{"compound": "Ge1 Pt2 Sn1", "space_group": "Pmma", "method": "HSE12", "remark": "doubtful: it includes the strain energy of another functional's geometry", "energy relative to the Pmmn order [meV/atom]": 52.78}
{"compound": "As1 La2 Se1", "space_group": "P4/mmm", "method": "HSE06", "remark": "doubtful: it includes the strain energy of another functional's geometry", "energy relative to the Pmmn order [meV/atom]": 3.737}
{"compound": "Mg2SSe", "space_group": "P4/mmm", "method": "r²SCAN", "energy relative to the Pmmn order [meV/atom]": 10.45}
{"compound": "Nb-Mn-Ru compound Nb4MnRu", "space_group": "Amm2", "method": "r²SCAN-L", "remark": "doubtful: it includes the strain energy of another functional's geometry", "energy relative to the Pmmn order [meV/atom]": 1.511}
{"compound": "RbKC2", "space_group": "Pmm2", "method": "PET-OMAD-S (machine-learned potential)", "energy relative to the Pmmn order [meV/atom]": 29.05}
{"compound": "MoNbS4", "space_group": "Amm2", "method": "PET-OMAD-S (machine-learned potential)", "remark": "doubtful: it includes the strain energy of another functional's geometry", "energy relative to the Pmmn order [meV/atom]": 23.18}
{"compound": "Au2SnBi", "space_group": "Cm", "method": "optPBE-vdW", "remark": "doubtful: it includes the strain energy of another functional's geometry", "energy relative to the Pmmn order [meV/atom]": 3.775}
{"compound": "NiSi (nickel monosilicide)", "space_group": "Pmmm", "method": "LAK", "remark": "doubtful: it includes the strain energy of another functional's geometry", "energy relative to the Pmmn order [meV/atom]": 155.0}